Simulation summary

According to DFT (r2SCAN), CuZnMo₂O₈ (P1, No. 1) has a G of 25.1 GPa, a Young's modulus E of 67.1 GPa, a negative ratio of transverse to axial strain of 0.34, a calculated density of 4.34 g/cm³, a bulk modulus B of 62.0 GPa and a universal elastic anisotropy index of 0.63.